Q: What does DD-PBE0 + transition-state theory with r²SCAN prefactors give for oxygen vacancy in low-density amorphous InGaZnO4 (5.53 g/cm³) (site-averaged value) (remark: a learned potential made the glass; not checked against measurements)?
A: The common logarithm of the vacancy jump frequency in s⁻¹ over the lowest barrier, charge state +2, at 100 °C is 3.4, the common logarithm of the vacancy jump frequency in s⁻¹ over the lowest barrier, charge state +2, at 250 °C is 6.2 and the common logarithm of the vacancy jump frequency in s⁻¹ over the lowest barrier, charge state +2, at 400 °C is 7.7.